r2SCAN+rVV10 predicts that the reaction Hf-O + HF → Hf-F + H-O of one molecule with one Hf-O bond in amorphous HfAl2O5 (at one 2.07 Å bond picked for a low product, with the attacked Hf bonded to 7 O, and the leaving O to 2 Al and 1 Hf at angles of 103° and 104° to the bond) (remark: this method missed its lab check on reaction energies; a learned potential made the glass; other bonds change too; the search is unsure in glasses with a metal; the molecule splits at another bond first; the attacked bond doesn't fully break) has a reaction energy (from the free gas and the empty glass, negative if favourable) of -1.45 eV.